Compound, Symmetry, Method, Distance to the next valence band [eV]
YSi₄B₁₈C, C2/m, r²SCAN, 0.00
NaBC₄O₈, Cmcm, r²SCAN, 0.00
Pb(BF₄)Br, C2/m, r²SCAN+rVV10, 0.31
C₂H₄AgN₅O₅, Cc, r²SCAN+rVV10, 0.00
C₁₃H₁₂Cl₂O₅, P2₁, r²SCAN+rVV10, 0.04
InGaWO6, P-31c, r²SCAN, 0.00
K₂SrSnCl₆, R3, r²SCAN+rVV10, 1.52
Li₄CuH₅, R3̄m, r²SCAN, 1.29
C₅H₉NO₆P₂S, P1̄, r²SCAN+rVV10, 0.30
LuYS₃, Cmcm, r²SCAN, 0.34
KSrVO₄, Pnma, r²SCAN, 0.00
K₂Mg(CO₃)₂·4H₂O, P2₁/c, r²SCAN+rVV10, 0.00
AsSCl, P2₁/c, r²SCAN+rVV10, 0.34
HoErO2(CN2), P3m1, r²SCAN, 0.00
CuInS₂, R3m, r²SCAN, 0.00
CsLi₂Cd₂Cl₇, I4/mmm, r²SCAN+rVV10, 0.00